Compound  Case  Functional  Remark  Result
cyclo[C(CH)CHCHCHCH](ads) + O(ads) → cyclo[C(C)CHCHCHCH](ads) + OH(ads) on Ir(111)  -  harmonic transition-state theory on RPBE//rev-vdW-DF2  -  log10 of the forward reaction rate per site in s⁻¹ at unit coverages and 200 °C 0.0; log10 of the forward reaction rate per site in s⁻¹ at unit coverages and 300 °C 2.3; log10 of the forward reaction rate per site in s⁻¹ at unit coverages and 400 °C 4.0; log10 of the backward rate constant in site⁻¹ s⁻¹ at 300 °C and unit coverages 4.4
reaction Al(CH3CH(CH2)CH3)(CH3)* → Al(CH3CH(CH2)CH3)* + CH3* on Al-terminated γ-TiAl(110)  -  harmonic transition-state theory on optB88-vdW//rev-vdW-DF2  the same calculation in rev-vdW-DF2 missed its lab check on barriers  log10(k_1/s⁻¹), forward step, T = 200 °C 11.8; log10(k_1/s⁻¹), forward step, T = 300 °C 11.9; log10(k_1/s⁻¹), forward step, T = 400 °C 12.0; log10 of the backward rate constant in site⁻¹ s⁻¹ at 300 °C and unit coverages 10.3
cleavage of hydrogen from surface-bound CH3CNCH2, with CH2CNCH2 and H both staying adsorbed, on θ-CuAl2(001) terminated by aluminum  -  harmonic transition-state theory on optB88-vdW//rev-vdW-DF2  the same calculation in rev-vdW-DF2 missed its lab check on barriers  log10(k_1/s⁻¹), forward step, T = 200 °C 2.9; log10(k_1/s⁻¹), forward step, T = 300 °C 4.5; log10(k_1/s⁻¹), forward step, T = 400 °C 5.7
surface reaction CHCCHCHCHO* + O* ⟶ CHCCHCHCO* + OH* on the Mo(110) slab  -  harmonic transition-state theory on optB88-vdW//rev-vdW-DF2  the same calculation in rev-vdW-DF2 missed its lab check on barriers  log10 of the forward reaction rate per site in s⁻¹ at unit coverages and 200 °C -1.5; log10 of the forward reaction rate per site in s⁻¹ at unit coverages and 300 °C 1.1; log10 of the forward reaction rate per site in s⁻¹ at unit coverages and 400 °C 2.9; log10 of the backward rate constant in site⁻¹ s⁻¹ at 300 °C and unit coverages 5.3
TaCl* dissociation to Ta* and Cl* on the Al-terminated Al3Ta(110) surface  -  harmonic transition-state theory on rev-vdW-DF2  this method missed its lab check on barriers  log10(k_1/s⁻¹), forward step, T = 200 °C 2.5; log10(k_1/s⁻¹), forward step, T = 300 °C 4.3; log10(k_1/s⁻¹), forward step, T = 400 °C 5.5; log10 of the backward rate constant in site⁻¹ s⁻¹ at 300 °C and unit coverages 11.2
surface reaction CH3NC(CH3)NCH* + O* ⟶ CH3NC(CH3)NC* + OH* on the Ru(0001) slab  -  harmonic transition-state theory on RPBE//rev-vdW-DF2  -  log10 of the forward reaction rate per site in s⁻¹ at unit coverages and 200 °C -3.3; log10 of the forward reaction rate per site in s⁻¹ at unit coverages and 300 °C -0.3; log10 of the forward reaction rate per site in s⁻¹ at unit coverages and 400 °C 1.8; log10 of the backward rate constant in site⁻¹ s⁻¹ at 300 °C and unit coverages 3.3
reaction Rh(EtCp)* → Rh* + (EtCp)* on Rh(211)  -  harmonic transition-state theory on r²SCAN+rVV10//rev-vdW-DF2  the same calculation in rev-vdW-DF2 missed its lab check on barriers; an earlier saddle may be higher; the slab's lower magnetic state isn't used  log10(k_1/s⁻¹), forward step, T = 200 °C 6.2; log10(k_1/s⁻¹), forward step, T = 300 °C 7.3; log10(k_1/s⁻¹), forward step, T = 400 °C 8.1; log10 of the backward rate constant in site⁻¹ s⁻¹ at 300 °C and unit coverages 8.5
dissociation of adsorbed N2 into 2 N adatoms on Si-terminated tetragonal MoSi2(112) at an initial N coverage of 9.7 nm⁻²  1.24 nm² of surface per periodic cell  harmonic transition-state theory on optB88-vdW//rev-vdW-DF2  the same calculation in rev-vdW-DF2 missed its lab check on clean surfaces' barriers; the surface itself rearranges; the layer has a lower arrangement that the search missed; may include a further rebuilding of the surface  log10(k_1/s⁻¹), forward step, T = 200 °C 0.4; log10(k_1/s⁻¹), forward step, T = 300 °C 1.9; log10(k_1/s⁻¹), forward step, T = 400 °C 2.9
conversion of the SiIOC(CH3)(CHC(CH3)(O)) adsorbate to acetylacetonate and SiI adspecies at the Si-terminated (011) surface of the MnP-type phase of RhSi (unit cell with b < a < c)  acac: acetylacetonate  harmonic transition-state theory on RPBE//rev-vdW-DF2  -  log10(k_1/s⁻¹), forward step, T = 200 °C 3.5; log10(k_1/s⁻¹), forward step, T = 300 °C 5.5; log10(k_1/s⁻¹), forward step, T = 400 °C 6.8; log10 of the backward rate constant in site⁻¹ s⁻¹ at 300 °C and unit coverages 12.3
the reaction Ta(Cp)* → Ta(cyclo[CCHCHCHCH])* + H* on N-terminated ε-TaN(10-11)  -  harmonic transition-state theory on r²SCAN+rVV10//rev-vdW-DF2  the same calculation in rev-vdW-DF2 missed its lab check on barriers  log10(k_1/s⁻¹), forward step, T = 200 °C 6.6; log10(k_1/s⁻¹), forward step, T = 300 °C 7.7; log10(k_1/s⁻¹), forward step, T = 400 °C 8.4; log10 of the backward rate constant in site⁻¹ s⁻¹ at 300 °C and unit coverages 3.3
decomposition of surface-bound AlH3Cl to surface-bound AlH3 and chlorine adatom on W(110)  -  harmonic transition-state theory on r²SCAN+rVV10//rev-vdW-DF2  the same calculation in rev-vdW-DF2 missed its lab check on barriers  log10(k_1/s⁻¹), forward step, T = 200 °C 7.3; log10(k_1/s⁻¹), forward step, T = 300 °C 8.3; log10(k_1/s⁻¹), forward step, T = 400 °C 9.0; log10 of the backward rate constant in site⁻¹ s⁻¹ at 300 °C and unit coverages 8.0
MoO2(HBr)(NH2)* dissociation to MoO2(NH2)* + HBr* on β-Mo2N(001) (Mo/N termination)  -  harmonic transition-state theory on r²SCAN+rVV10//rev-vdW-DF2  the same calculation in rev-vdW-DF2 missed its lab check on barriers; only an estimate, as no saddle converged; further bonds break past the saddle  log10(k_1/s⁻¹), forward step, T = 200 °C 10.8; log10(k_1/s⁻¹), forward step, T = 300 °C 11.1; log10(k_1/s⁻¹), forward step, T = 400 °C 11.4; log10 of the backward rate constant in site⁻¹ s⁻¹ at 300 °C and unit coverages 10.4